Calculated properties

At the PBE0-D3(BJ) on r2SCAN+rVV10 geometries level, the reaction In-O + HBr → In-Br + H-O of one molecule with one In-O bond in amorphous InGaZnO4 (at one 2.09 Å bond picked for a low transition state, with the attacked In bonded to 5 O, and the leaving O to 1 Zn and 2 In at angles of 93° and 132° to the bond) (remark: a learned potential made the glass) shows a computed gap of the cell at Γ (before the molecule comes) of 3.42 eV.